Calculated properties

Q: What does r2SCAN give for the Mg-O pair (Mg on Al's site and interstitial O) in Al in Fm-3m (108-site supercell, 1.96 Å apart, sharing 3 host neighbours, O beside 3 Al)?
A: The minimum O-Al distance is 1.84 angstrom.